Computed values

Formula  Space group  Method  Shear modulus [GPa]  E [GPa]
hexagonal NaSrP  P-62m, no. 189  r2SCAN+rVV10  32  78
hexagonal calcium polonide  P63/mmc, no. 194  r2SCAN+rVV10  23  57
tetragonal Ca5Y3Te8  P4/mmm, no. 123  r2SCAN+rVV10  27  68
orthorhombic Cu5Te4  Pmm2, no. 25  DFT-PBEsol  22  57
L12 Ni3Sn  Pm-3m, no. 221  DFT-PBEsol  87  228
hexagonal strontium telluride  P63/mmc, no. 194  DFT-r2SCAN  21  53
delafossite CuScO2  R-3m  DFT-r2SCAN  49  133
orthorhombic YZrRh  Pnma, no. 62  DFT-PBEsol  29  80
rhombohedral ZnIn2Mo3N6  R3m, no. 160  r2SCAN+rVV10  92  241
monoclinic TiRuO4  P21/c, no. 14  DFT-r2SCAN  103  270
tetragonal CdGe4As2  I41/amd, no. 141  DFT-r2SCAN  34  86
Ga2TeSe  P63mc  r2SCAN+rVV10  18  44
cubic nickel monosulfide  P213, no. 198  DFT-r2SCAN  36  96
orthorhombic BaCr2Si2O7  Pnma, no. 62  r2SCAN+U  42  108
orthorhombic RhAsSe  Pmn21, no. 31  r2SCAN+rVV10  80  202
orthorhombic ScAlTiO5  Pnma, no. 62  DFT-r2SCAN  84  218
CuAu-ordered InGaP2  -  r2SCAN+rVV10  43  110
hexagonal GdFe3Al2  P6/mmm, no. 191  DFT-r2SCAN  64  160
hexagonal ScMo2B4P  P-6m2, no. 187  DFT-r2SCAN  187  447
triclinic Rb3ReO5  P-1, no. 2  DFT-r2SCAN  9  25
hexagonal Hf2TiSnB4  P-6m2, no. 187  DFT-r2SCAN  153  363
tetragonal TiNb4O5  P4/mmm, no. 123  DFT-r2SCAN  152  380
monoclinic rhodium vanadate  C2/m, no. 12  r2SCAN+U  57  155
triclinic Li4Al4Ti2Nb4WO25  P1, no. 1  DFT-r2SCAN  78  203